Co$_2$NiO$_4$ (Imma, No. 74) was studied in PBE+U, where its a-axis length equals 5.750 Å, its cell parameter along the b axis equals 5.806 Å and its unit-cell edge length c equals 8.307 Å.
Within SevenNet-l3i5 (machine-learned potential), ordered Sn$_{0.5}$Ge$_{0.5}$ (Pmm2, No. 25) (uniaxial [010] strain of -1%) is found to have a ΔE vs. the undeformed cell of 0.393 meV atom⁻¹ and a tension-positive uniaxial stress of -0.432 GPa.
W2Mo2S7Se (P3m1) (at 0.5 GPa) was studied in r²SCAN+D3(BJ), where its a-axis length equals 3.181 Å, its unit-cell edge length c equals 24.69 Å, its density ρ equals 6.624 g cm⁻³, its average distance from each atom to its closest neighbor equals 2.412 Å, its distance from sulfur to the closest atom in its first coordination shell equals 2.400 Å and its distance from S to its farthest first-shell neighbor equals 2.407 Å.
Within PET-OMat-S (machine-learned potential), LaAsP2 (C2/m) (+3% biaxial strain in the (010) plane, other dimensions held) is found to have a ΔE vs. the undeformed cell of 17.44 meV atom⁻¹ and a direction-averaged in-plane stress σ$_{ip}$ (positive for tension) of 4.043 GPa.